Formula; Symmetry; Theory; Peak figure of merit with holes at 900 K for the lattice scaled from 300 K
ordered Mg0.75Hg0.25O; Pmn2_1, No. 31; derived from AMSET without the carriers' screening of phonons (r2SCAN's bands fitted to HSE06's, with spin-orbit coupling), and from the phonons' Boltzmann equation (r2SCAN); 0.115
ordered AgIn0.5Ga0.5S2; I-4, No. 82; derived from AMSET without the carriers' screening of phonons (r2SCAN's bands fitted to HSE06's, with spin-orbit coupling), and from the phonons' Boltzmann equation (r2SCAN); 1.616
AlSiCN; P3m1, No. 156; derived from AMSET without the carriers' screening of phonons (r2SCAN's bands fitted to HSE06's, with spin-orbit coupling), and from the phonons' Boltzmann equation (r2SCAN+rVV10); 0.0148
ZnBe2Te3; Cc, No. 9; derived from AMSET without the carriers' screening of phonons (r2SCAN's bands fitted to HSE06's, with spin-orbit coupling), and from the phonons' Boltzmann equation (r2SCAN); 0.287